gaseous Fe(CO)4(PH3), name: tetracarbonyl(phosphine)iron | ωB97X-D3(BJ) | net Hirshfeld charge on the Fe atom -0.12 e | Hirshfeld q_min(CO ligand) -0.05 e | highest net charge on an individual carbonyl ligand from Hirshfeld population analysis 0.02 e | net Hirshfeld charge of the phosphine fragment 0.26 e
gaseous Fe(PF3), name: (trifluorophosphine)iron | ωB97X-D3(BJ) (remark: a ground state's spin is unsure) | net Hirshfeld charge on the Fe atom -0.02 e | PF3 Hirshfeld charge 0.02 e | spin population (Hirshfeld) of the iron atom 4.02 | Hirshfeld spin population on the trifluorophosphine ligand -0.02
gaseous Fe(CO)2⁺, quartet, cation of: dicarbonyliron | ωB97X-D3(BJ) | net Hirshfeld charge on the Fe atom 0.56 e | Hirshfeld fragment charge of each CO ligand 0.22 e | spin population (Hirshfeld) of the iron atom 3.02 | Hirshfeld spin population on each CO ligand -0.01
gaseous FeI2(CO)4⁻, doublet, anion of: tetracarbonyldiiodoiron | ωB97X-D3(BJ) | net Hirshfeld charge on the Fe atom -0.09 e | lowest net atomic charge on I from Hirshfeld population analysis -0.52 e | maximum Hirshfeld atomic charge q_max(I) -0.47 e | Hirshfeld fragment charge of each CO ligand 0.02 e | spin population (Hirshfeld) of the iron atom 0.96 | min. Hirshfeld spin on one I atom 0.07
gaseous Fe(CO)3(OH2), name: aquatricarbonyliron | ωB97X-D3(BJ) | net Hirshfeld charge on the Fe atom 0.01 e | Hirshfeld q_min(CO ligand) -0.10 e | highest net charge on an individual carbonyl ligand from Hirshfeld population analysis -0.07 e | Hirshfeld charge on the aqua ligand 0.25 e | spin population (Hirshfeld) of the iron atom 2.00 | min. Hirshfeld spin pop., single carbonyl ligand -0.02
gaseous Fe(iPr-amd), name: (N,N'-diisopropylacetamidinato)iron | ωB97X-D3(BJ) (remark: a ground state's spin is unsure) | net Hirshfeld charge on the Fe atom 0.14 e | Hirshfeld charge on the N,N'-diisopropylacetamidinato ligand -0.14 e | spin population (Hirshfeld) of the iron atom 4.69 | Hirshfeld spin population on the N,N'-diisopropylacetamidinato ligand 0.30
gaseous FeCl2⁻, quartet, anion of: iron dichloride | ωB97X-D3(BJ) | net Hirshfeld charge on the Fe atom -0.12 e | partial charge per Cl atom (Hirshfeld) -0.44 e | spin population (Hirshfeld) of the iron atom 2.88 | per-atom Cl Hirshfeld spin population 0.06
gaseous FeCl2⁺, sextet, cation of: iron dichloride | ωB97X-D3(BJ) | net Hirshfeld charge on the Fe atom 0.87 e | partial charge per Cl atom (Hirshfeld) 0.07 e | spin population (Hirshfeld) of the iron atom 4.10 | per-atom Cl Hirshfeld spin population 0.45
gaseous FeH(CO)3⁺, triplet, cation of: tricarbonylhydridoiron | ωB97X-D3(BJ) | net Hirshfeld charge on the Fe atom 0.34 e | net Hirshfeld charge on the H atom -0.01 e | Hirshfeld q_min(CO ligand) 0.20 e | highest net charge on an individual carbonyl ligand from Hirshfeld population analysis 0.26 e | spin population (Hirshfeld) of the iron atom 2.10 | spin population (Hirshfeld) of the hydrogen atom -0.05
gaseous FeOBr2⁻, sextet, anion of: dibromooxoiron | ωB97X-D3(BJ) | net Hirshfeld charge on the Fe atom 0.32 e | net Hirshfeld charge on the O atom -0.49 e | partial charge per Br atom (Hirshfeld) -0.42 e | spin population (Hirshfeld) of the iron atom 3.92 | spin population (Hirshfeld) of the oxygen atom 0.80 | per-atom Br Hirshfeld spin population 0.14
gaseous FeCpH(CO), name: carbonyl(cyclopentadienyl)hydridoiron | ωB97X-D3(BJ) | net Hirshfeld charge on the Fe atom 0.12 e | Hirshfeld partial charge on the cyclopentadienyl (Cp) ligand 0.00 e | Hirshfeld partial charge on the terminal hydrogen bound to the central iron -0.12 e | CO ligand charge (Hirshfeld) 0.00 e | spin population (Hirshfeld) of the iron atom 1.99 | Hirshfeld spin on Cp 0.07
gaseous FeBr(CO)⁻, triplet, anion of: bromo(carbonyl)iron | ωB97X-D3(BJ) | net Hirshfeld charge on the Fe atom -0.12 e | net Hirshfeld charge on the Br atom -0.45 e | CO ligand charge (Hirshfeld) -0.42 e | spin population (Hirshfeld) of the iron atom 2.50 | spin population (Hirshfeld) of the bromine atom 0.02 | Hirshfeld spin population on the carbonyl ligand -0.52